Simulation summary

GGA-PBEsol predicts that the Σ = 5 (310) symmetric tilt boundary about [001] in fcc copper decorated with substitutional lead (one Pb atom per 0.20 nm² of boundary, pulled along its normal at 0 K with the lateral lattice held, 40-site bicrystal 3.6 Å across at its narrowest with boundaries 12 Å apart, strain counted from the clean bicrystal's length, tension positive) has a normal stress σn (ε = 18%) of 12.9 GPa, a normal stress σn (ε = 18.75%) of 11.5 GPa and a normal stress σn (ε = 19.5%) of 11.5 GPa. GGA-PBEsol gives the O interstitial at the Σ9 [1-10](114) symmetrical tilt boundary in bcc Mo (one O atom per 0.21 nm² of boundary, pulled along its normal at 0 K with the lateral lattice held, 36-site bicrystal 4.5 Å across at its narrowest with boundaries 14 Å apart, strain counted from the clean bicrystal's length, tension positive) a normal stress σn (ε = 0%) of -7.0 GPa, a normal stress σn (ε = 3%) of 5.1 GPa, a normal stress σn (ε = 6%) of 15.1 GPa, a normal stress σn (ε = 9%) of 22.7 GPa, a normal stress σn (ε = 9.75%) of 24.1 GPa and a normal stress σn (ε = 10.5%) of 21.2 GPa. r²SCAN gives the Σ5 (210)[001] symmetric tilt grain boundary in fcc Ir (pulled along its normal at 0 K with the lateral lattice held, 30-site bicrystal 3.9 Å across at its narrowest with boundaries 13 Å apart, 450 eV cutoff, strain counted from the clean bicrystal's length, tension positive) a normal stress σn (ε = 0%) of 0.1 GPa, a normal stress σn (ε = 3%) of 15.7 GPa and a normal stress σn (ε = 6%) of 26.1 GPa. r²SCAN gives interstitial B at the Σ7 (321)[-111] symmetric tilt grain boundary in bcc W (one B atom per 0.38 nm² of boundary, pulled along its normal at 0 K with the lateral lattice held, 60-site bicrystal 5.5 Å across at its narrowest with boundaries 13 Å apart, strain counted from the clean bicrystal's length, tension positive) a normal stress σn (ε = 0%) of -4.0 GPa, a normal stress σn (ε = 3%) of 9.0 GPa, a normal stress σn (ε = 6%) of 19.5 GPa, a normal stress σn (ε = 9%) of 27.8 GPa, a normal stress σn (ε = 12%) of 34.0 GPa and a normal stress σn (ε = 15%) of 37.5 GPa. r²SCAN predicts that Zr substituting for Ni at the Σ9 (221)[1-10] symmetric tilt grain boundary in CsCl-type NiAl (one Zr atom per 0.25 nm² of boundary, pulled along its normal at 0 K with the lateral lattice held, 56-site bicrystal 4.0 Å across at its narrowest with boundaries 14 Å apart, strain counted from the clean bicrystal's length, tension positive) (remark: a lower structure of the boundary may exist) has a normal stress σn (ε = 0%) of -9.9 GPa, a normal stress σn (ε = 3%) of -1.5 GPa, a normal stress σn (ε = 6%) of 5.4 GPa, a normal stress σn (ε = 9%) of 10.4 GPa, a normal stress σn (ε = 12%) of 13.9 GPa and a normal stress σn (ε = 15%) of 15.9 GPa. GGA-PBEsol gives Ga substituting for Al at the Σ5 (210)[001] symmetric tilt grain boundary in fcc Al (one Ga atom per 0.18 nm² of boundary, pulled along its normal at 0 K with the lateral lattice held, 32-site bicrystal 4.0 Å across at its narrowest with boundaries 15 Å apart, strain counted from the clean bicrystal's length, tension positive) (remark: not fully relaxed) a normal stress σn (ε = 15.75%) of 6.1 GPa and a normal stress σn (ε = 18%) of 6.0 GPa.